Calculated properties

TaPt2 (Cmcm, #63) / r²SCAN / mean density of states in a window of roughly ±0.2 eV centred on E_F: 0.345 states/eV per atom / Drude plasma energy ħω_p averaged over directions: 4.353 eV / product of resistivity and electron mean free path, averaged over directions: 15.82 10⁻¹⁶ Ω m²
LaIrCu (Imma) / LDA / mean density of states in a window of roughly ±0.2 eV centred on E_F: 0.476 states/eV per atom